Simulation summary

## 4H-SiC, Ge_Si-B_Si associate, 4H polytype, charge 0, spin 1/2, on the hexagonal site of Si and the hexagonal site of Si, about C1 symmetry, nucleus: C with 3 Si at 1.86 Å, with the most spin
HSE06 results
principal ¹³C hyperfine coupling constant of smallest magnitude: 29.2 MHz
¹³C hyperfine tensor eigenvalue with the second-largest absolute value: 29.2 MHz
largest-magnitude principal value of the ¹³C hyperfine tensor: 187 MHz
core-polarization contribution to the ¹³C isotropic hyperfine coupling constant: -60.1 MHz